Simulation summary

r²SCAN predicts that Pd4Pt4Sn (I4/mmm) has a V$_{zz}$ at the Pt nucleus of 3.08 ×10²¹ V/m² and an EFG asymmetry (Pt) of 0.29.